Simulation summary

formula & space group & case & method & remark & E$_{ads}$ per O atom (vs. ½ O$_2$, negative = exothermic, ZPE excluded) [eV] \\
\hline
CoSi$_2$ (cobalt disilicide) & Fm$\bar{3}$m & freestanding 1.24-nm-thick (100)-oriented thin film, 9 atomic layers, both faces Si-terminated, with 7.1 O atoms/nm² adsorbed in an ordered layer on the top face & PBEsol on rescaled r²SCAN geometries & not checked against measurements & -3.28 \\